First-principles data

Pd(Ag) (13-fold site) in Ca2ScAg3 in #123 (16.7% Pd) was studied in HSE12s (remark: doubtful: the k-mesh, or the interpolation on it, may be too coarse), where its D(E) averaged from about 0.4 eV below to about 0.4 eV above E_F equals 0.576 states/eV per atom.
Within SOGGA11, V(Ga) (q = 0) (site 2 of 3) in La2PdNi3Ga4 in #115 (30-atom cell) is found to have a D(E) averaged from about 0.4 eV below to about 0.4 eV above E_F of 0.802 states/eV per atom.
CuCo2As2O8 in #2 was studied in PBEsol, where its volume equals 12.0 A^3/atom.
Within HSE06, B(i) (q = 0) in MgPtPd4 in #65 (36-atom cell, from the pure elements) (remark: doubtful: it includes the strain energy of another functional's geometry) is found to have a defect formation energy of -1.51 eV.
Sn(In) in LaPd6In in #123 (1 in 4) was studied in r2SCAN, where its lattice parameter a equals 4.139 Å, its lattice parameter c equals 8.075 Å, its mean dopant-site bond length (CN = 12) equals 2.841 Å and its relative change in volume per atom equals 0.018 %.
Within optB88-vdW, Ir4ZnSn7 in #38 (middle pair) is found to have a D(E) averaged from about 0.4 eV below to about 0.4 eV above E_F of 0.519 states/eV per atom.
In(Ga) (q = 0) (next to 4 N) in In3Ga3N4As2 in #8 (36-atom cell, from the pure elements) was studied in rev-vdW-DF2 (remark: doubtful: it includes the strain energy of another functional's geometry), where its defect formation energy equals 0.10 eV.
Within r2SCAN, YGa6AlN8 in P-42m is found to have a lattice parameter a of 4.584 Å and a lattice parameter c of 9.160 Å.